Computed values

Crystal  Symmetry  System  Theory  Remark  Result
Sc4Li2AlGa3  Amm2  -  GAM  doubtful: it relaxed to a cell whose proportions differ from the given one's by over 8%  density of states within about 0.4 eV of the Fermi level 0.734 states/eV per atom; energy of mixing from Sc2LiGa2 and Sc2LiAl2 in the P4/mbm structure 2.165 meV/atom
Mn-Fe-Ni-Ga compound MnFeNiGa  F-43m, No. 216  (110) surface plane, d_slab = 6.0 Å  DFT (PBEsol)  doubtful  work function 4.81 eV
TaRuCoZn  F-43m  -  DFT (PBEsol)  -  lowest optical phonon at the zone centre (negative if imaginary) 174.9 cm⁻¹
β-molybdenum diboride  R-3m, No. 166  Fe at the Mo position (Fe(Mo)), 1 out of 8  r2SCAN meta-GGA  -  density of states within about 0.4 eV of the Fermi level 0.334 states/eV per atom
HfCrCo  Amm2  Mn substituting for Co (next to 2 Co, 4 Cr and 6 Hf), 1 in 12  HSE12s  doubtful: it relaxed to a cell whose proportions differ from the given one's by over 8%  density of states within about 0.4 eV of the Fermi level 0.548 states/eV per atom
nickel gallium silicide Ni2GaSi  P4/mmm, No. 123  (110) surface plane, d_slab = 7.9 Å  MS-PBEl  -  work function 4.75 eV
Cs-Hg compound CsHg  P-1, No. 2  Au at the Hg position (Au(Hg)) (7-fold site), 1 out of 16  r2SCAN meta-GGA  -  density of states within about 0.4 eV of the Fermi level 0.691 states/eV per atom
thallium hafnium selenide Tl2HfSe3  P21/m, No. 11  (010) surface plane, d_slab = 4.0 Å  HSE06 hybrid DFT  -  computed band gap 2.78 eV
hafnium cobalt arsenide HfCoAs  Pnma, No. 62  neutral vacant Co site (Va(Co)), periodic cell with 24 atoms  r2SCAN meta-GGA  -  mean outward shift of the defect site's first shell of neighbours -0.009 Å; largest shift of a host atom 0.114 Å
H6Cd2SeSBr6  P1  -  rev-vdW-DF2  -  formation energy -0.51 eV/atom
hexagonal yttrium disilicide  -  Pt at the Si position (Pt(Si)), 1 out of 16  HSE06 hybrid DFT  -  substitution energy -4.00 eV
Ba2Pd6SiAs  R-3m, No. 166  neutral vacant Pd site (Va(Pd)), supercell size: 30 atoms, reference: pure elements  PET-OMat-S (machine-learned potential)  -  formation energy 0.88 eV